First-principles data

crystal, symmetry, system, method, remark, result
Al2SbAs, P-4m2, "W on Al's site, an ordered alloy", HSE06, "spin-orbit coupling matters here, and is left out; less sure for a partly filled d or f shell", trap level Et − Ev (0/+) 0.76 eV; trap depth Ec − Et (0/+) 0.59 eV
zinc oxide ZnO, -, "complex of a Zn vacancy and substitutional Cu on the Zn site, total spin moment of 2 μB in the -1 charge state and 1 μB in the -2 charge state, with a metastable structure in the -1 charge state", HISS, this method missed its lab check, trap level Et − Ev (2-/-) 1.48 eV; trap depth Ec − Et (2-/-) 1.98 eV